tetragonal Be₄HgS₅ in I4̄m2, #119, -2% uniaxial strain along [110] by DFT (r2SCAN) -> mean transverse strain 0.628 %
rhombohedral Ge₄Sn in R3m, #160, -1.6% uniaxial strain along [0001] by DFT (r2SCAN) -> mean transverse strain 0.290 %
hexagonal MoN in P6₃/mmc, #194, +1% uniaxial strain along [0001] by DFT (r2SCAN) -> mean transverse strain -0.255 %
hexagonal Co₄FeMn in P6/mmm, #191, +1.2% uniaxial strain along [0001] by DFT (PBEsol) (remark: doubtful) -> mean transverse strain -0.128 %
hexagonal CoMg₂Sn in P6₃/mmc, #194, +1% uniaxial strain along [11-20] by DFT (r2SCAN) -> mean transverse strain -0.301 %
rhombohedral KLaS₂ in R3̄m, #166, +1.5% uniaxial strain along [1-100] by DFT (r2SCAN) -> mean transverse strain -0.400 %
chalcopyrite P₂SnZn in I4̄2d, #122, -3% uniaxial strain along [110] by DFT (r2SCAN) -> mean transverse strain 0.708 %
rhombohedral Mg₄Se₅Zn in R3m, #160, +3% uniaxial strain along [1-100] by hybrid DFT (HSE06) -> mean transverse strain -0.944 %